r2SCAN+rVV10 gives Sr4TeSe3 (P2/c) a ΔE_f of -2.28 eV/atom.
r2SCAN predicts that Ag4 Ga3 Sn1 Sr2 (P-4m2) has a ΔE_f of -0.32 eV/atom.
r2SCAN+rVV10 gives I6 In3 K2 Na1 (C2/m) a ΔE_f of -1.02 eV/atom.
r2SCAN+U predicts that Ag3 Cr1 F6 I2 (C2/m) has a ΔE_f of -1.57 eV/atom.
r2SCAN+rVV10 predicts that Au2 Na1 P1 Se4 (I222) has a ΔE_f of -0.31 eV/atom.
In experiments on SnI4 (cubic, Pa-3), the formation enthalpy is -206.3 kJ/mol, or -0.4276 eV/atom (298 K). r2SCAN+rVV10 gives SnI4 (P-43m) a ΔE_f of -0.37 eV/atom.
r2SCAN+rVV10 gives Br6 Cs1 K1 Th1 (P-31c) a ΔE_f of -1.99 eV/atom.
r2SCAN predicts that Ir2 Mn1 V1 (P4/mmm) has a ΔE_f of -0.50 eV/atom.
r2SCAN gives Mo5 Ti2 V2 (P1) a ΔE_f of -0.10 eV/atom.
r2SCAN predicts that Ca1 Cr2 O8 Pb1 (P-3m1) has a ΔE_f of -2.09 eV/atom.
r2SCAN predicts that Ca3 Ni6 Sn5 (Immm) has a ΔE_f of -0.40 eV/atom.
r2SCAN gives Ag3MnCr2Se6 (C2/m) a ΔE_f of -0.53 eV/atom.
r2SCAN predicts that Ga8 Y3 Zn3 (Immm) has a ΔE_f of -0.49 eV/atom.
r2SCAN gives BaMg6Al2 (P4/mmm) a ΔE_f of -0.10 eV/atom.
r2SCAN gives Cr1 Ge1 V6 (Amm2) a ΔE_f of -0.14 eV/atom.
r2SCAN+rVV10 gives Ir1 Sb2 Sr6 (P-62m) a ΔE_f of -0.74 eV/atom.
r2SCAN predicts that AcAuSi (P63/mmc) has a ΔE_f of -0.90 eV/atom.
r2SCAN predicts that Cs2 Ga9 K1 (I-4m2) has a ΔE_f of -0.23 eV/atom.
r2SCAN predicts that CsUBS4 (P21/m) has a ΔE_f of -1.38 eV/atom.
r2SCAN predicts that TmMn6Ge6 (P6/mmm) has a ΔE_f of -0.30 eV/atom.
r2SCAN gives Li1 Pu1 Rh1 Ru1 (F-43m) a ΔE_f of -0.28 eV/atom.
r2SCAN predicts that Rh4 Ru1 Zr5 (P4/mmm) has a ΔE_f of -0.78 eV/atom.
r2SCAN predicts that Hg1 O8 Ru1 S2 (P-1) has a ΔE_f of -1.09 eV/atom.
r2SCAN gives Ag2 P1 Se3 (P212121) a ΔE_f of -0.17 eV/atom.
r2SCAN gives Ba9 Nb10 O30 (P-1) a ΔE_f of -3.12 eV/atom.
r2SCAN gives ordered LaGa0.8Al0.2 (P4/mmm) a ΔE_f of -0.57 eV/atom.
r2SCAN gives B4 C3 Cu4 Y3 (I4/mmm) a ΔE_f of -0.40 eV/atom.
r2SCAN predicts that C4 La2 Ru1 (Ibam) has a ΔE_f of -0.30 eV/atom.
r2SCAN predicts that La1 Mg2 Ni3 (P6/mmm) has a ΔE_f of -0.22 eV/atom.
r2SCAN gives Co3 Ir1 (Pmmm) a ΔE_f of 0.04 eV/atom.
r2SCAN+rVV10 gives Ag1 Ce1 Cl6 Tl1 (P-31c) a ΔE_f of -1.68 eV/atom.
r2SCAN gives Hf2 P2 V3 (C2/m) a ΔE_f of -0.92 eV/atom.